According to GGA-PBEsol, cubic Ag6SbAsO8 [P23, #195] (remark: doubtful: the cell and its end members may not have kept one structure) has an energy of mixing from Ag3AsO4 and Ag3SbO4 in the P-43n structure of 4.899 meV/atom.